Calculated properties

| Crystal | Space group | Method | Mean atomic volume [Å3/atom] |
|---|---|---|---|
| Ag3Cu4Al3 | No. 156 | EAM (force field) | 15.1 |